DFT results

Compound  Symmetry  System  Functional  Substitution energy [eV]
germanium disulfide (GeS2)  Fdd2  Pt_Ge (site 2 of 2), 1 in 12  PET-OMat-S (machine-learned potential)  2.0